First-principles data

Crystal, Symmetry, System, Functional, Remark, Result
Mg6RhPt5, Cmmm, -, DFT-r2SCAN, -, electronic density of states near the Fermi level (within about 0.4 eV) 0.233 states/eV per atom
In5Ni, I4/mcm, -, vdW-DF3-opt2, -, electronic density of states near the Fermi level (within about 0.4 eV) 0.366 states/eV per atom
W3MoCu2Al10, P4/mmm, +1% biaxial strain in the (001) plane, DFT-HSE06, "doubtful: the average over energy may be far from the value at the Fermi level itself, and can even change the other way", electronic density of states near the Fermi level (within about 0.4 eV) 0.075 states/eV per atom
Fe2HgPd12Zn, I4/mmm, without spin polarization, SOGGA11, -, electronic density of states near the Fermi level (within about 0.4 eV) 1.532 states/eV per atom
CrPPt5, P4/mmm, without spin polarization, DFT (LDA), -, electronic density of states near the Fermi level (within about 0.4 eV) 1.361 states/eV per atom
Mo5NbTa6, Immm, -, r2SCAN+rVV10, -, electronic density of states near the Fermi level (within about 0.4 eV) 0.842 states/eV per atom
CoCrPt6, P4mm, -, DFT-HSE06, -, electronic density of states near the Fermi level (within about 0.4 eV) 0.633 states/eV per atom; highest spin moment of any atom 3.190 μ_B
Nb2TaW5, Amm2, -, TASK, -, electronic density of states near the Fermi level (within about 0.4 eV) 0.493 states/eV per atom
NbS4Se4W3, Imm2, -, vdW-DF-C09, -, electronic density of states near the Fermi level (within about 0.4 eV) 0.306 states/eV per atom
CrHfN3Nb, C2, -, DFT-r2SCAN, -, electronic density of states near the Fermi level (within about 0.4 eV) 0.406 states/eV per atom; spin polarisation near the Fermi level 21.14 %; highest spin moment of any atom 2.660 μ_B
BaIn8Rh4Ru2Sr, P2/m, -, DFT-HSE06, -, electronic density of states near the Fermi level (within about 0.4 eV) 0.401 states/eV per atom
C2GeHf3, P6_3/mmc, -, DFT-PBEsol, -, electronic density of states near the Fermi level (within about 0.4 eV) 0.256 states/eV per atom
Co3Ni3Ge2Si4, Pm, at 8 GPa, DFT-r2SCAN, "doubtful: the average over energy may be far from the value at the Fermi level itself, and can even change the other way", electronic density of states near the Fermi level (within about 0.4 eV) 0.478 states/eV per atom
CuMn7O8, P4/mmm, at the lattice parameters of Mg7CuO8, DFT-PBEsol, -, electronic density of states near the Fermi level (within about 0.4 eV) 0.545 states/eV per atom; spin polarisation near the Fermi level 16.67 %; G_Hill 45.49 GPa; Young's modulus (Voigt–Reuss–Hill average) 124.5 GPa; stiffness matrix element C11 216.9 GPa; stiffness matrix element C12 129.9 GPa
NiO2Rb3, P4_2/mnm, moments aligned ferromagnetically, DFT (LDA), -, electronic density of states near the Fermi level (within about 0.4 eV) 0.481 states/eV per atom; spin polarisation near the Fermi level -95.98 %; highest spin moment of any atom 0.739 μ_B
CrMoO8Sm2, I-4m2, uniaxial strain ∥ [001]: +1.5%, DFT-r2SCAN, -, electronic density of states near the Fermi level (within about 0.4 eV) 0.643 states/eV per atom; spin polarisation near the Fermi level 96.86 %; highest spin moment of any atom 5.099 μ_B
RhSn4, P3_121, ε_biax = +1% in the (11-20) plane, DFT-HSE06, -, electronic density of states near the Fermi level (within about 0.4 eV) 0.251 states/eV per atom; energy difference ΔE with respect to the unstrained lattice 2.120 meV per atom; mean biaxial stress (tension positive) 1.464 GPa
Al6CuRu2, C2/c, uniaxial strain ∥ [010]: -0.5%, OFR2, -, electronic density of states near the Fermi level (within about 0.4 eV) 0.474 states/eV per atom
NbS7SeW3, P3m1, 2 GPa, optB88-vdW, -, electronic density of states near the Fermi level (within about 0.4 eV) 0.217 states/eV per atom
CuMoO4-III, P-1, -2% biaxial strain in the (001) plane, DFT-PBEsol, -, electronic density of states near the Fermi level (within about 0.4 eV) 0.328 states/eV per atom; highest spin moment of any atom 0.000 μ_B
V10Cr, C2/m, -, DFT-HSE06, doubtful: it relaxed to a cell whose proportions differ from the given one's by over 8%, electronic density of states near the Fermi level (within about 0.4 eV) 0.923 states/eV per atom
Co8Fe2NbW, P-4m2, ε_biax = +1.5% in the (100) plane, DFT-r2SCAN, -, electronic density of states near the Fermi level (within about 0.4 eV) 1.046 states/eV per atom; spin polarisation near the Fermi level -49.96 %; highest spin moment of any atom 2.946 μ_B
Cu2Mn, Cmcm, -, DFT-PBEsol, -, electronic density of states near the Fermi level (within about 0.4 eV) 0.418 states/eV per atom; spin polarisation near the Fermi level -13.62 %; highest spin moment of any atom 3.456 μ_B
Ba2Ir3O8, C2/m, -, DFT-r2SCAN, "doubtful: the average over energy may be far from the value at the Fermi level itself, and can even change the other way", electronic density of states near the Fermi level (within about 0.4 eV) 0.451 states/eV per atom